Simulation summary

With r2SCAN meta-GGA, we obtain for Ag2ScNaCl6 (R3) (at 6 GPa) (remark: doubtful) an electron effective mass of 2.69 mₑ. With HSE06 hybrid DFT, we obtain for Li2Mg2Sr3As4 (P-3m1) a computed Eg^dir of 2.021 eV and a hole eff. mass (directional harmonic avg.) of 0.322 mₑ.